Simulation summary

* one added water molecule (whole or as two hydroxyls) in amorphous InGaZnO4 of low density (5.53 g/cm³), mean over sites beside voids, Fermi level at the conduction band minimum, against water vapour: hybrid DFT (HSE06) (remark: a learned potential made the glass; not checked against measurements, and a related check on crystals missed; without dispersion) formation energy (charge 0, as two hydroxyls) -1.07 eV, formation energy (charge 0, as a whole molecule) -0.71 eV
* O$_2$_i molecule in a-In-Ga-Zn-O at an In:Ga:Zn atomic ratio of 1:1:2, vs. gas-phase O$_2$, Fermi level set to the CB edge, site by a void, relaxed structure for q = 0: triplet O$_2$, zero metal coordination on each O: DFT (r2SCAN) (remark: a learned potential made the glass; not checked against measurements, and a related check on crystals missed; without dispersion; one site in one model) formation energy in charge state 0 0.91 eV, formation energy in charge state -1 0.56 eV, formation energy in charge state -2 0.57 eV
* adsorbed PO on Ir(211): rev-vdW-DF2 (remark: this method missed its lab check) reaction energy to form it from the gases H$_2$O, PH$_3$ and H$_2$ -2.56 eV
* Mo(N(CH3)2)3 adsorbed on Si-terminated tetragonal MoSi2(112): r2SCAN+rVV10//rev-vdW-DF2 (remark: the same calculation in rev-vdW-DF2 missed its lab check) ΔE$_f$ [Mo(s), CH$_4$(g), NH$_3$(g), H$_2$(g) reference] 3.41 eV
* CH$_2$CHC/HfSi(210) adsorption system (Si-terminated surface, crystal axes chosen so that b < c < a): optB88-vdW//rev-vdW-DF2 (remark: the same calculation in rev-vdW-DF2 missed its lab check) formation energy referenced to gas-phase CH$_4$ and H$_2$ 2.80 eV
* Ti(cyclo[CCHCHCHCH])(N(CH3)2)3 adsorbed on Si-terminated C49-TiSi2(021) (axes a < c < b): rev-vdW-DF2 (remark: this method missed its lab check) ΔE$_f$ [Ti(s), CH$_4$(g), NH$_3$(g), H$_2$(g) reference] 8.04 eV
* F_i in a-In-Ga-Zn-O (In:Ga:Zn = 5:1:3), fluoride site at q = -1, bond lengths F–Zn 2.00 Å, F–In 2.24 and 2.57 Å, Fermi level at the CBM, relative to ½F$_2$: HISS (remark: a learned potential made the glass; not checked against measurements; one site in one model) formation energy in charge state -1 -3.15 eV
* adsorbed CH$_3$C(C)C(CH$_3$)O on Ru(0001): r2SCAN+rVV10//rev-vdW-DF2 (remark: the same calculation in rev-vdW-DF2 missed its lab check) reaction energy to form it from the gases CH$_4$, H$_2$O and H$_2$ 3.84 eV
* atomic Al adsorbed on Al/Sc-terminated Al3Sc(111) precovered with 13.8 Al per nm², simulation cell of 1.16 nm² in the surface plane: RPBE//rev-vdW-DF2 (remark: the same calculation in rev-vdW-DF2 missed its lab check on clean surfaces) ΔE$_{form}$ vs. Al(s) 0.41 eV, ΔΔE_ads vs. clean surface (positive = weaker binding) 0.32 eV
* V_O near the Al$_2$O$_3$/4H-SiC(0001) interface, 0.5 Å into the amorphous Al2O3 from interface 2, the C face, (000-1), of 4H-SiC against Al2O3, at a site bonded to 1 Al + 1 C, Fermi level at the VBM of 4H-SiC, against O2 molecules: DFT (r2SCAN) (remark: one site in one model; not converged with the cell's size; not checked against measurements) defect formation energy in charge state -2 4.73 eV
* one F atom replacing one O atom in amorphous Ga-Zn oxide (Ga:Zn atomic ratio 1:5), O site originally coordinated by two Ga (1.82, 1.84 Å) and one Zn (1.98 Å), Fermi level at the CBM, referenced to ½F$_2$ and ½O$_2$: DFT (r2SCAN) (remark: a learned potential made the glass; not checked against measurements; one site in one model) formation energy in charge state +1 -0.49 eV
* C2* on Co/Si-terminated CoSi(100) with Si* preadsorbed at 15.4 nm⁻², simulation cell of 1.17 nm² in the surface plane: rev-vdW-DF2 (remark: this method missed its lab check on clean surfaces; the surface itself rearranges) formation energy referenced to gas-phase CH$_4$ and H$_2$ 3.70 eV, ΔΔE_ads vs. clean surface (positive = weaker binding) -0.23 eV
* atomic C adsorbed on Mo(110) precovered with 7.1 CO per nm², 1.12 nm² cell: r2SCAN+rVV10//rev-vdW-DF2 (remark: the same calculation in rev-vdW-DF2 missed its lab check on clean surfaces; the layer rearranges into a higher form than its reference, and a lower one may exist) formation energy referenced to gas-phase CH$_4$ and H$_2$ 1.05 eV, ΔΔE_ads vs. clean surface (positive = weaker binding) 0.11 eV
* Mo(NH$_3$)(CO)$_3$(ads) on β-Mo$_2$N(001) (Mo/N-term.): rev-vdW-DF2 (remark: this method missed its lab check) formation energy w.r.t. Mo(s) + CH$_4$(g) + H$_2$O(g) + NH$_3$(g) + H$_2$(g) 2.42 eV
* RhCl(PF3) adsorbed on Rh(111): r2SCAN+rVV10//rev-vdW-DF2 (remark: the same calculation in rev-vdW-DF2 missed its lab check; the slab's lower magnetic state isn't used) formation energy w.r.t. Rh(s) + HCl(g) + HF(g) + PH$_3$(g) + H$_2$(g) -3.85 eV
* adsorbed CH$_3$C(CH)C(CH$_2$)CH$_2$ on Al-terminated RuAl(100): RPBE//rev-vdW-DF2 (remark: the same calculation in rev-vdW-DF2 missed its lab check) formation energy referenced to gas-phase CH$_4$ and H$_2$ 6.66 eV